First-principles data

## SiMe3Cl adsorbed on fluorinated monoclinic HfO2(001), with 7.6 bridging F per nm², coverage 0.95 per nm², intact
r2SCAN+rVV10 results
remark: one of several forms of this termination; the surface is metastable, as it has a lower form; at best metastable, as a reacted form is lower in r2SCAN+rVV10
shortest bond from adsorbate Cl to surface Hf: 2.81 Å
largest change in Si-Cl bond length on adsorption: 0.055 Å